Calculated properties

crystal & space group & system & theory & remark & result \\
\hline
hexagonal PdAg & #187 & - & OFR2 & - & electronic density of states near the Fermi level (within about 0.2 eV) 0.467 states/eV per atom; mean magnitude of the group velocity on the Fermi surface 6.591 10⁵ m/s \\
(110)-oriented tetragonal Li$_{4}$UO$_{5}$ surface & #87 & 14.2 Å slab & PBEsol+SOC & - & calculated direct gap E$_{g}$,dir 1.786 eV \\
SrMgSn & Pnma & (001) surface, 13.1 Å film & DFT-HSE06 & - & calculated direct gap E$_{g}$,dir 0.472 eV \\
monoclinic CdSnZn$_{2}$Te$_{4}$ & #12 & - & PET-OMat-S (machine-learned potential) & - & G$_{H}$ 20.84 GPa; Hill Young's modulus E$_{H}$ 54.42 GPa; Hill-averaged Poisson ratio 0.305; isotropic aggregate V$_{P}$ 3.340 km/s; shear sound speed (polycrystalline) 1.768 km/s; Debye temperature Θ$_{D}$ from the average sound velocity 195.7 K \\
monoclinic Y$_{3}$Sc$_{5}$N$_{8}$ & #12 & neutral Sc self-interstitial, 32-atom supercell, referenced to the pure elements & DFT-PBEsol & - & defect formation enthalpy ΔH$_{f}$ 5.0 eV \\
ZrTi4Se10 & P-3m1 & neutral Se vacancy (site 2 of 5), 45-atom cell & rVV10 & - & electronic density of states near the Fermi level (within about 0.4 eV) 0.480 states/eV per atom \\
rhombohedral NiSe & #166 & isolated sheet, 3-layer stack & DFT (LDA) & - & cleavage energy 0.5 J m-2 \\
tetragonal Mg$_{3}$NiAu$_{2}$ & #123 & - & PBEsol+DMFT & - & calculated bandgap 0.0 eV \\
tetragonal ordered CdSe$_{0.2}$Te$_{0.8}$ & #119 & As atom occupying a Te lattice site (site 2 of 2), 1 in every 12 substituted & SOGGA & doubtful: it includes the strain energy of another functional's geometry & energy of substitution 1.5 eV \\
(10-10)-oriented hexagonal TiNb$_{2}$C surface & #194 & 10.6 Å slab & HISS & - & electronic density of states near the Fermi level (within about 0.2 eV) 0.486 states/eV per atom \\
triclinic In$_{4}$Ga$_{2}$N$_{5}$As & #1 & neutral Ga on the In site (site 1 of 4), 24-atom supercell, referenced to the pure elements & DFT-PBEsol & - & defect formation enthalpy ΔH$_{f}$ -0.9 eV \\
layered perovskite Sr$_{2}$RuO$_{4}$ & - & Sc atom occupying a Ru lattice site, 1 in every 5 substituted & DFT-HSE06 & - & electronic density of states near the Fermi level (within about 0.4 eV) 0.246 states/eV per atom \\
trigonal NiTeS & #156 & isolated sheet, 4-layer stack & HSE06+D3(BJ) & doubtful & vacuum work function 4.4 eV \\
(100)-oriented tetragonal TiPdNiAu surface & #119 & 5.8 Å slab & DFT-PBEsol & - & electronic density of states near the Fermi level (within about 0.2 eV) 0.985 states/eV per atom \\
trigonal Ti$_{2}$CN & #156 & Sn atom occupying a Ti lattice site (site 1 of 6), 1 in every 24 substituted & DFT-r2SCAN & - & energy of substitution 6.6 eV \\
orthorhombic ordered KNi$_{2}$Te$_{1.5}$Se$_{0.5}$ & #38 & - & DFT (LDA) & - & electronic density of states near the Fermi level (within about 0.4 eV) 0.922 states/eV per atom \\
PtAu5 & Cmmm & (010) surface, 17.9 Å film & DFT-HSE06 & doubtful: it includes the strain energy of another functional's geometry & surface energy 1.0 J m-2 \\
tetragonal Sc$_{5}$HfCu$_{4}$ & #123 & Zr atom occupying a Hf lattice site, 1 in every 4 substituted & DFT-r2SCAN & - & energy of substitution -0.1 eV \\
monoclinic CoPdNi$_{3}$ & #8 & - & DFT-PBEsol & - & magnetic moment per atom 0.8 Bohr magnetons per atom \\
orthorhombic Cr$_{3}$Ni$_{5}$ & #65 & - & DFT-r2SCAN & doubtful & electronic density of states near the Fermi level (within about 0.4 eV) 1.052 states/eV per atom; spin polarization near E$_{F}$ 20.08 %; maximum atom-resolved spin moment 2.668 μB \\
TaNb2MoCo8 & Cm & neutral Co vacancy (site 3 of 4), 36-atom cell, from the pure elements & DFT-PBEsol & - & defect formation enthalpy ΔH$_{f}$ 1.9 eV \\
hexagonal KBaSb & #194 & - & PET-OMAD-S (machine-learned potential) & - & lowest optical phonon frequency at Γ (imaginary shown as negative) 62.16 cm^-1 \\
K2PbMoWO8 & R3m & - & GAM & doubtful & m$_{e}$* 1.80 m0 \\
(100)-oriented orthorhombic RhPt$_{5}$ surface & #65 & 3.9 Å slab & DFT-HSE06 & doubtful & electronic density of states near the Fermi level (within about 0.2 eV) 0.767 states/eV per atom \\